Simulation summary

W3P2N (R32); PET-MAD-S 1.6 (machine-learned potential); polycrystalline transverse sound velocity: 3.069 km s⁻¹; Debye characteristic temperature from elastic data: 433.6 K